Relaxed structures from a DFT study of randomly placed Mo atoms on Ta sites in Ta (Im-3m); 3.0 per 100 lattice sites

They can include metastable forms, forms that only their symmetry keeps from distorting, and reference structures, such as a clean host or a free molecule. Many lattices were held, and may come from another functional. Learned potentials proposed many of the starting structures, and made any amorphous part.

A periodic cell (6 Mo and 194 Ta atoms), relaxed in PBEsol with the lattice free:
200
Lattice="-3.2669 -6.5372 -13.0687 3.2518 -13.0826 6.5421 -14.7119 -1.6521 4.9124" pbc="T T T"
Ta -4.891 -8.181 -11.442
Ta -6.534 -9.807 -9.796
Ta -3.272 -9.809 -9.799
Ta -6.54 -6.543 -9.797
Ta -3.261 -6.537 -9.802
Ta -1.644 -14.715 -8.162
Ta -8.187 -11.443 -8.199
Ta -4.914 -11.448 -8.156
Ta -1.644 -11.447 -8.156
Ta -17.972 -8.185 -8.154
Ta -14.672 -8.223 -8.19
Ta -11.468 -8.228 -8.163
Ta -8.188 -8.184 -8.166
Ta -4.912 -8.183 -8.159
Ta -1.635 -8.172 -8.162
Ta -4.901 -4.908 -8.169
Ta -6.548 -16.353 -6.528
Ta -3.29 -16.355 -6.53
Ta -13.085 -13.089 -6.534
Ta -6.581 -13.053 -6.504
Ta -3.284 -13.088 -6.531
Ta -9.792 -13.047 -6.508
Ta -16.34 -9.831 -6.534
Ta -13.09 -9.837 -6.504
Ta -9.792 -9.849 -6.507
Ta -6.58 -9.842 -6.508
Ta -3.275 -9.804 -6.53
Ta -13.071 -6.589 -6.535
Ta -9.826 -6.553 -6.543
Ta -6.543 -6.548 -6.536
Ta -3.27 -6.541 -6.529
Ta -8.18 -17.973 -4.887
Ta -4.934 -17.998 -4.891
Ta -1.648 -17.989 -4.893
Ta -14.712 -14.731 -4.885
Ta -11.443 -14.714 -4.893
Ta -8.181 -14.743 -4.893
Ta -4.926 -14.713 -4.892
Ta -1.651 -14.717 -4.893
Ta -14.717 -11.465 -4.882
Ta -11.476 -11.463 -4.889
Mo -8.183 -11.452 -4.894
Ta -4.886 -11.447 -4.897
Ta -1.64 -11.446 -4.895
Ta -14.711 -8.19 -4.894
Ta -11.435 -8.193 -4.891
Ta -4.916 -8.185 -4.895
Ta -1.632 -8.167 -4.885
Ta -8.187 -8.149 -4.897
Ta -8.178 -4.915 -4.9
Ta -4.908 -4.909 -4.894
Ta -1.625 -4.903 -4.89
Ta -6.597 -19.664 -3.274
Ta -9.792 -19.639 -3.273
Ta -9.821 -16.354 -3.278
Ta -3.293 -16.357 -3.255
Ta -0.01 -16.356 -3.259
Ta -9.785 -13.062 -3.281
Ta -6.587 -13.06 -3.283
Ta -3.283 -13.088 -3.255
Ta -0.009 -13.086 -3.256
Ta -9.785 -9.846 -3.283
Ta -6.58 -9.84 -3.292
Ta -3.274 -9.804 -3.258
Ta -16.331 -6.549 -3.263
Ta -13.072 -6.546 -3.263
Ta -9.823 -6.541 -3.26
Ta -6.546 -6.549 -3.257
Ta -3.276 -6.546 -3.262
Ta -6.542 -3.271 -3.264
Ta -3.278 -3.269 -3.267
Ta -13.071 -16.368 -3.247
Ta -6.554 -16.356 -3.244
Ta -13.073 -13.104 -3.244
Ta -13.078 -9.819 -3.248
Ta -4.926 -11.45 -1.662
Ta -14.72 -18.005 -1.617
Ta -11.414 -17.973 -1.593
Ta -8.214 -17.974 -1.603
Ta -4.933 -18.006 -1.632
Ta -14.713 -14.731 -1.617
Ta -11.412 -14.748 -1.597
Ta -8.206 -14.736 -1.596
Ta -4.929 -14.706 -1.627
Ta -1.651 -14.714 -1.622
Ta -14.709 -11.459 -1.61
Ta -11.442 -11.456 -1.621
Ta -8.173 -11.45 -1.591
Ta -1.65 -11.447 -1.621
Ta -14.714 -8.186 -1.617
Ta -11.434 -8.184 -1.627
Ta -8.174 -8.19 -1.62
Ta -4.922 -8.19 -1.628
Ta -1.644 -8.176 -1.622
Ta -14.709 -4.918 -1.618
Ta -11.428 -4.909 -1.619
Ta -8.178 -4.908 -1.622
Ta -4.926 -4.902 -1.618
Ta -1.667 -4.903 -1.63
Ta -1.635 -1.642 -1.63
Ta -13.071 -19.638 0.007
Ta -13.112 -16.369 0.016
Mo -9.816 -16.363 0.008
Ta -6.53 -16.359 -0.001
Ta -3.279 -16.355 0
Ta -0.014 -16.352 0.01
Ta -13.079 -13.104 0.018
Ta -9.818 -13.068 0.011
Ta -6.526 -13.066 0.034
Ta -3.314 -13.055 0.031
Ta -0.01 -13.09 0.006
Ta -13.078 -9.812 0.019
Ta -9.823 -9.807 0.019
Ta -6.518 -9.845 0.038
Ta -3.31 -9.839 0.033
Ta -0.013 -9.809 0.005
Ta -13.065 -6.541 -0.009
Ta -9.818 -6.544 0.021
Ta -6.56 -6.54 0.007
Ta -3.276 -6.545 0
Ta 0.024 -6.512 -0.022
Ta -9.786 -3.257 0.019
Ta -3.277 -3.267 0.001
Ta 0.034 -3.304 -0.023
Ta -6.587 -3.239 0.037
Ta -11.423 -17.974 1.614
Ta -8.213 -17.969 1.609
Ta -11.418 -14.763 1.62
Ta -4.92 -14.751 1.638
Ta -8.209 -14.747 1.612
Ta -1.657 -14.713 1.643
Ta -11.451 -11.463 1.649
Mo -4.92 -11.453 1.641
Ta -1.62 -11.447 1.64
Ta -8.171 -8.193 1.642
Ta -1.646 -8.177 1.631
Ta -4.916 -8.148 1.636
Ta -4.915 -4.901 1.63
Ta -1.638 -4.907 1.629
Ta -4.886 -1.64 1.634
Ta 1.629 -14.725 1.651
Ta -14.716 -11.461 1.654
Ta -8.21 -11.455 1.652
Ta -14.683 -8.158 1.68
Ta -11.476 -8.153 1.676
Ta -14.679 -4.951 1.678
Ta -11.436 -4.911 1.702
Ta -8.211 -4.906 1.671
Mo -8.189 -1.655 1.654
Ta -6.529 -13.07 3.246
Ta -3.314 -13.055 3.244
Ta -3.311 -9.844 3.244
Ta -6.555 -3.245 3.241
Ta -13.079 -16.367 3.281
Ta -9.81 -16.365 3.314
Ta -6.568 -16.359 3.271
Ta -13.08 -13.11 3.281
Ta -9.814 -13.103 3.286
Ta -0.017 -13.086 3.278
Ta -13.084 -9.854 3.285
Ta -6.518 -9.85 3.257
Ta -9.82 -9.819 3.287
Ta -0.015 -9.81 3.274
Ta -9.784 -6.578 3.285
Mo -13.072 -6.549 3.282
Ta -6.553 -6.54 3.277
Ta -3.279 -6.544 3.272
Ta -0.015 -6.548 3.271
Ta -13.097 -3.262 3.282
Mo -9.802 -3.28 3.27
Ta -11.447 -14.737 4.925
Ta -8.17 -14.721 4.921
Ta -4.923 -14.715 4.88
Ta -1.667 -14.713 4.91
Ta -11.442 -11.466 4.919
Ta -8.169 -11.472 4.912
Ta -4.917 -11.461 4.944
Ta -1.668 -11.457 4.91
Ta 1.62 -11.449 4.908
Ta -11.478 -8.162 4.89
Ta -8.164 -8.188 4.912
Ta -4.914 -8.181 4.906
Ta -1.664 -8.18 4.905
Ta -11.448 -4.928 4.868
Ta -8.207 -4.885 4.884
Ta -0.023 -13.084 6.543
Ta -13.083 -9.826 6.546
Ta -9.812 -9.819 6.541
Ta -6.556 -9.819 6.538
Ta -9.809 -16.374 6.569
Ta -13.084 -13.098 6.553
Ta -9.806 -13.104 6.558
Ta -6.526 -13.133 6.585
Ta -3.313 -13.12 6.571
Ta -13.076 -6.552 6.573
Ta -8.177 -14.764 8.221
Ta -11.457 -14.732 8.19
Ta -11.444 -11.461 8.184
Ta -8.176 -11.465 8.183
Ta -9.801 -13.092 9.827

A periodic cell (6 Mo and 194 Ta atoms), relaxed in PBEsol with the lattice free:
200
Lattice="-0.0064 -6.5288 -13.0754 -13.063 -6.529 3.2625 -6.5558 13.0908 -6.5574" pbc="T T T"
Ta -8.163 4.961 -17.968
Ta -16.366 0.029 -16.359
Ta -13.092 3.299 -16.363
Ta -9.814 3.295 -16.367
Ta -6.555 3.256 -16.369
Mo -6.558 6.561 -16.364
Ta -3.319 -0.014 -16.324
Ta -8.157 4.952 -14.762
Ta -4.955 4.953 -14.755
Ta -18.008 -1.587 -14.711
Ta -14.714 -1.623 -14.738
Ta -11.463 -1.618 -14.732
Ta -8.211 -1.617 -14.722
Mo -4.918 -1.624 -14.721
Ta -18.024 1.63 -14.707
Ta -8.181 1.642 -14.728
Ta -14.718 1.654 -14.732
Ta -11.446 1.651 -14.731
Ta -4.921 1.677 -14.721
Ta -11.456 4.925 -14.729
Ta -13.07 -6.506 -13.085
Ta -9.81 -6.503 -13.078
Ta -6.553 -6.51 -13.067
Ta -3.266 -6.524 -13.072
Ta -16.356 -3.237 -13.093
Ta -13.079 -3.245 -13.081
Ta -9.817 -3.249 -13.109
Ta -6.524 -3.22 -13.103
Ta -3.303 -3.23 -13.103
Ta -16.321 0.023 -13.102
Ta -13.073 0.013 -13.085
Ta -9.818 0.012 -13.081
Ta -6.528 -0.021 -13.114
Ta -3.315 -0.012 -13.109
Ta -16.362 3.287 -13.105
Ta -13.08 3.288 -13.097
Ta -9.811 3.294 -13.1
Ta -6.554 3.291 -13.092
Ta -9.816 6.556 -13.101
Ta -6.557 6.557 -13.057
Ta -6.557 9.817 -13.102
Ta -11.442 -8.15 -11.452
Ta -8.177 -8.158 -11.451
Ta -14.682 -8.146 -11.45
Ta -14.723 -4.887 -11.455
Ta -4.907 -4.879 -11.458
Ta -14.716 -1.611 -11.456
Ta -1.649 -1.622 -11.457
Ta -18.016 1.628 -11.496
Ta -8.17 1.641 -11.492
Ta -4.928 1.64 -11.453
Ta -14.713 1.657 -11.457
Ta -11.442 1.653 -11.451
Ta -14.717 4.922 -11.462
Ta -11.449 4.92 -11.454
Ta -8.188 4.915 -11.451
Ta -8.195 8.19 -11.454
Ta -4.906 -8.155 -11.448
Ta -11.418 -4.85 -11.417
Ta -1.616 -4.915 -11.425
Ta -8.201 -4.844 -11.424
Ta -11.408 -1.636 -11.412
Ta -8.202 -1.639 -11.418
Ta -4.92 -1.612 -11.417
Ta -4.922 4.914 -11.435
Ta -13.072 -9.795 -9.81
Ta -9.808 -9.801 -9.802
Ta -13.071 -6.507 -9.808
Ta -9.802 -6.55 -9.814
Ta -6.548 -6.518 -9.814
Ta -3.301 -6.521 -9.809
Ta -6.514 -3.257 -9.816
Ta -3.264 -3.264 -9.812
Ta -16.359 -3.235 -9.822
Ta -13.108 -3.241 -9.814
Mo -9.81 -3.241 -9.817
Ta -16.361 0.021 -9.832
Ta -13.062 0.017 -9.818
Ta -6.581 0.037 -9.791
Ta -3.275 0.008 -9.818
Ta -9.78 0.08 -9.783
Ta -16.366 3.285 -9.836
Ta -13.072 3.288 -9.819
Ta -9.786 3.258 -9.816
Ta -6.587 3.251 -9.79
Ta -3.284 3.283 -9.827
Ta -13.08 6.548 -9.817
Ta -9.825 6.543 -9.818
Ta -6.562 6.541 -9.819
Ta -6.554 9.826 -9.825
Ta -11.438 -8.156 -8.181
Ta -8.171 -8.16 -8.171
Ta -14.721 -4.883 -8.19
Ta -11.409 -4.851 -8.211
Ta -8.204 -4.863 -8.207
Ta -4.907 -4.889 -8.17
Ta -1.606 -4.927 -8.204
Ta -8.2 -1.669 -8.215
Ta -14.714 -1.6 -8.18
Ta -11.418 -1.627 -8.205
Ta -4.916 -1.616 -8.174
Ta -1.642 -1.621 -8.174
Ta -14.718 1.648 -8.224
Ta -4.887 1.641 -8.188
Ta -17.978 1.657 -8.187
Mo -8.189 1.656 -8.174
Ta -17.983 4.918 -8.196
Ta -14.718 4.914 -8.191
Ta -11.425 4.879 -8.152
Ta -8.218 4.913 -8.151
Ta -4.916 4.914 -8.185
Ta -11.454 8.193 -8.196
Ta -8.191 8.192 -8.187
Ta -4.953 8.181 -8.179
Ta -11.45 1.682 -8.147
Ta -13.064 -6.513 -6.559
Ta -13.061 -3.246 -6.559
Ta -9.778 0.016 -6.591
Ta -6.583 0.045 -6.584
Ta -6.552 3.247 -6.586
Mo -9.807 3.274 -6.561
Ta -13.076 6.546 -6.56
Ta -16.357 6.556 -6.564
Ta -13.075 -9.76 -6.547
Ta -9.806 -6.519 -6.546
Ta -6.539 -6.526 -6.547
Ta -9.812 -3.251 -6.515
Ta -6.546 -3.255 -6.544
Ta -3.265 -3.266 -6.549
Ta -16.324 0.047 -6.527
Ta -13.093 0.047 -6.531
Ta -3.278 0.008 -6.539
Ta -16.33 3.257 -6.529
Ta -13.135 3.259 -6.524
Ta -3.274 3.281 -6.542
Ta -6.558 6.541 -6.549
Ta -9.825 6.576 -6.546
Ta -9.816 9.834 -6.548
Ta -6.554 9.829 -6.543
Ta -11.383 1.682 -4.96
Ta -8.204 4.876 -4.951
Ta -4.911 4.91 -4.957
Ta -11.43 -8.161 -4.907
Ta -14.701 -4.882 -4.918
Ta -11.442 -4.886 -4.911
Ta -8.164 -4.898 -4.91
Ta -4.903 -4.901 -4.907
Ta -14.704 -1.641 -4.924
Ta -11.443 -1.597 -4.923
Ta -8.171 -1.605 -4.917
Ta -4.916 -1.615 -4.92
Ta -1.641 -1.631 -4.91
Mo -14.71 1.653 -4.92
Ta -8.194 1.685 -4.917
Ta -4.919 1.654 -4.911
Ta -1.647 1.652 -4.909
Ta -17.978 4.916 -4.927
Ta -14.721 4.95 -4.918
Ta -11.431 4.885 -4.948
Ta -14.718 8.188 -4.926
Ta -11.454 8.189 -4.919
Ta -8.175 8.174 -4.913
Ta -4.907 8.17 -4.921
Ta -13.064 -6.528 -3.278
Ta -9.797 -6.53 -3.273
Ta -6.54 -3.26 -3.279
Ta -3.273 -3.263 -3.271
Ta -13.067 -3.243 -3.277
Ta -9.806 -3.247 -3.279
Ta -16.312 0.047 -3.316
Ta -9.808 0.023 -3.287
Ta -6.545 0.019 -3.29
Ta -3.271 0.011 -3.28
Ta -13.098 0.056 -3.321
Ta -16.325 3.26 -3.31
Ta -13.105 3.254 -3.321
Ta -9.815 3.286 -3.261
Ta -6.518 3.312 -3.256
Ta -3.306 3.308 -3.252
Ta -13.074 6.543 -3.292
Ta -9.814 6.539 -3.297
Ta -6.523 6.504 -3.264
Ta -11.453 1.649 -1.656
Ta -11.433 -4.889 -1.643
Ta -8.165 -4.897 -1.633
Ta -14.712 -1.607 -1.647
Ta -11.445 -1.604 -1.649
Ta -8.167 -1.613 -1.643
Ta -4.905 -1.622 -1.641
Ta -1.638 -1.633 -1.637
Ta -14.718 1.646 -1.614
Ta -4.91 1.616 -1.641
Ta -8.163 1.65 -1.645
Ta -1.65 1.652 -1.638
Ta -13.069 -6.524 -0.011
Ta -13.071 -3.254 -0.014
Ta -9.8 -3.252 -0.01
Ta -6.531 -3.261 -0.004
Ta -11.429 -4.894 1.626
Ta -13.063 -6.529 3.231

A periodic cell (6 Mo and 194 Ta atoms), relaxed in PBEsol with the lattice free:
200
Lattice="-0.0003 -6.5331 13.0649 0.0006 -13.0763 -6.5374 16.3607 -0.0003 -0.0007" pbc="T T T"
Ta 1.646 -11.45 -4.903
Ta 8.168 -11.462 -4.898
Ta 11.441 -11.456 -4.899
Ta 4.923 -11.424 -4.897
Ta 14.721 -11.444 -4.903
Ta 0.002 -13.073 -3.272
Ta 3.309 -13.106 -3.303
Ta 6.549 -13.138 -3.272
Ta 13.077 -13.082 -3.272
Ta 0.007 -9.801 -3.269
Ta 3.279 -9.833 -3.268
Ta 6.538 -9.796 -3.269
Ta 9.814 -9.807 -3.27
Ta 13.08 -9.805 -3.269
Mo 3.281 -6.531 -3.263
Ta 13.073 -6.529 -3.266
Ta 16.334 -6.537 -3.263
Ta 9.779 -13.086 -3.239
Mo 8.185 -14.724 -1.656
Ta 11.44 -14.744 -1.672
Ta 1.672 -8.138 -1.665
Ta 4.891 -8.129 -1.673
Ta 1.679 -4.924 -1.655
Ta 4.895 -4.922 -1.657
Ta 11.415 -4.867 -1.669
Ta 1.642 -14.715 -1.645
Ta 4.888 -14.711 -1.612
Ta 14.727 -14.709 -1.64
Ta 4.919 -11.452 -1.644
Ta 11.441 -11.451 -1.641
Ta 1.645 -11.447 -1.644
Ta 8.165 -11.421 -1.644
Ta 14.722 -11.442 -1.641
Ta 8.176 -8.156 -1.638
Ta 11.442 -8.16 -1.639
Ta 14.72 -8.169 -1.634
Ta 8.202 -4.861 -1.632
Ta 14.721 -4.899 -1.629
Ta 6.585 -16.315 -0.045
Ta 9.781 -16.311 -0.016
Ta 0.001 -13.074 -0.007
Ta 3.274 -13.071 -0.005
Ta 6.572 -13.101 -0.041
Ta 9.779 -13.114 -0.05
Ta 13.078 -13.082 -0.013
Ta 0.007 -9.798 -0.012
Ta 3.276 -9.804 -0.013
Ta 6.537 -9.797 -0.021
Ta 9.814 -9.801 -0.012
Ta 13.083 -9.806 -0.008
Ta 0.009 -6.533 -0.008
Ta 3.281 -6.535 0.024
Ta 6.555 -6.516 -0.009
Ta 9.814 -6.517 -0.005
Ta 13.07 -6.521 -0.007
Ta 0.008 -3.277 -0.01
Ta 9.82 -3.271 -0.004
Ta 13.073 -3.269 -0.005
Ta 3.315 -3.245 0.023
Ta 6.523 -3.247 0.023
Ta 6.528 -0.05 0.031
Ta 3.313 -0.032 0.033
Ta 9.813 -0.015 -0.001
Ta 13.068 -0.013 0.001
Ta 1.64 -14.711 1.625
Ta 4.917 -14.71 1.621
Ta 11.443 -14.704 1.621
Ta 14.72 -14.71 1.625
Ta 8.178 -11.452 1.612
Ta 11.441 -11.453 1.613
Ta 1.637 -11.437 1.622
Ta 4.919 -11.444 1.614
Ta 14.721 -11.439 1.627
Ta 1.64 -8.172 1.629
Ta 4.917 -8.172 1.628
Ta 8.176 -8.169 1.618
Ta 11.45 -8.172 1.621
Ta 14.723 -8.17 1.627
Ta 1.648 -4.895 1.63
Ta 4.927 -4.926 1.633
Ta 14.723 -4.905 1.626
Ta 8.231 -1.667 1.639
Ta 1.615 -1.639 1.629
Mo 4.926 -1.642 1.632
Ta 14.715 -1.633 1.628
Ta 8.175 -14.705 1.653
Ta 8.202 -4.866 1.665
Ta 11.423 -4.878 1.655
Ta 11.422 -1.666 1.667
Ta 3.304 -3.244 3.231
Ta 3.28 -16.347 3.27
Ta 6.547 -16.343 3.272
Ta 9.817 -16.34 3.268
Ta 13.081 -16.343 3.261
Ta 16.359 -16.342 3.265
Ta 0 -13.073 3.263
Ta 3.277 -13.074 3.264
Ta 6.539 -13.075 3.265
Ta 9.816 -13.075 3.261
Ta 13.083 -13.074 3.261
Ta 3.279 -9.809 3.263
Ta 6.544 -9.812 3.258
Ta 9.817 -9.811 3.256
Ta 13.082 -9.805 3.262
Ta 16.359 -9.805 3.261
Ta 9.817 -6.566 3.263
Ta 0.002 -6.535 3.263
Ta 3.28 -6.535 3.268
Ta 6.555 -6.535 3.269
Ta 13.078 -6.533 3.262
Ta 0.005 -3.274 3.264
Mo 9.797 -3.262 3.281
Ta 13.107 -3.276 3.26
Ta 6.526 -3.22 3.264
Ta 1.647 -17.977 4.907
Ta 4.918 -17.983 4.907
Ta 8.17 -17.986 4.911
Ta 11.449 -17.977 4.903
Ta 14.721 -17.977 4.898
Ta 1.637 -14.712 4.899
Ta 4.921 -14.705 4.906
Ta 8.177 -14.699 4.913
Ta 11.442 -14.696 4.91
Ta 14.722 -14.707 4.9
Ta 1.635 -11.436 4.898
Ta 4.917 -11.438 4.903
Ta 8.176 -11.447 4.872
Ta 11.445 -11.445 4.902
Ta 14.721 -11.438 4.902
Ta 1.639 -8.172 4.902
Ta 4.925 -8.179 4.912
Ta 8.178 -8.18 4.904
Ta 11.444 -8.177 4.904
Ta 14.717 -8.171 4.899
Ta 1.648 -4.897 4.895
Ta 4.923 -4.895 4.894
Ta 8.205 -4.896 4.861
Ta 11.412 -4.872 4.869
Ta 14.719 -4.904 4.898
Ta 0.009 -16.336 6.539
Ta 3.276 -16.335 6.536
Ta 6.538 -16.341 6.542
Ta 9.813 -16.347 6.537
Ta 13.083 -16.34 6.533
Ta 0.006 -13.073 6.538
Ta 3.273 -13.072 6.503
Ta 13.08 -13.065 6.539
Ta 0.005 -9.808 6.54
Ta 3.277 -9.807 6.534
Ta 9.781 -9.838 6.537
Ta 13.077 -9.8 6.537
Ta 3.284 -6.534 6.525
Ta 6.561 -6.535 6.525
Ta 9.816 -6.536 6.529
Ta 13.065 -6.536 6.531
Ta 16.359 -6.536 6.533
Ta -0.001 -3.269 6.53
Ta 3.278 -3.273 6.532
Ta 13.076 -3.271 6.526
Ta 6.563 -13.043 6.568
Ta 9.782 -13.038 6.571
Ta 6.575 -9.843 6.57
Ta 1.669 -14.676 8.196
Ta 4.886 -14.67 8.195
Ta 8.175 -14.729 8.158
Ta 11.443 -14.697 8.163
Ta 14.721 -14.705 8.164
Ta 1.662 -11.465 8.198
Ta 4.859 -11.468 8.193
Mo 8.186 -11.422 8.174
Ta 11.441 -11.4 8.194
Ta 14.729 -11.435 8.162
Ta 1.64 -8.166 8.163
Ta 4.924 -8.172 8.159
Ta 8.209 -8.171 8.191
Ta 11.414 -8.198 8.191
Ta 14.723 -8.167 8.164
Ta 1.642 -4.897 8.167
Ta 4.926 -4.894 8.156
Ta 8.177 -4.893 8.154
Ta 11.442 -4.895 8.156
Ta 14.716 -4.901 8.164
Ta 9.79 -13.058 9.767
Ta 6.606 -13.021 9.768
Ta 0.013 -9.803 9.804
Ta 3.272 -9.771 9.803
Ta 6.548 -9.837 9.765
Mo 9.8 -9.808 9.781
Ta 13.11 -9.795 9.802
Ta 0.003 -6.534 9.802
Ta 3.281 -6.531 9.8
Ta 6.554 -6.538 9.795
Ta 9.815 -6.504 9.799
Ta 13.077 -6.537 9.799
Ta 1.648 -8.165 11.441
Ta 4.926 -8.172 11.403
Ta 8.201 -8.201 11.4
Ta 11.422 -8.19 11.405
Ta 14.724 -8.166 11.435
Ta 0.002 -6.531 13.064
